First-principles data

Al$_4$CoFe$_3$Mn$_4$ [#107] by PBEsol -> energy of mixing from MnFeAl and MnCoAl in the P4/nmm structure -10.46 meV/atom, Poisson's ratio (Hill average) 0.248, longitudinal speed of sound in a polycrystal 7.169 km/s, transverse speed of sound in a polycrystal 4.151 km/s, elastic Debye temperature 609.9 K
Al$_4$Co$_3$FeMn$_4$ [#107] by PBEsol -> energy of mixing from MnFeAl and MnCoAl in the P4/nmm structure -17.50 meV/atom, Poisson's ratio (Hill average) 0.255, longitudinal speed of sound in a polycrystal 7.229 km/s, transverse speed of sound in a polycrystal 4.146 km/s, elastic Debye temperature 611.2 K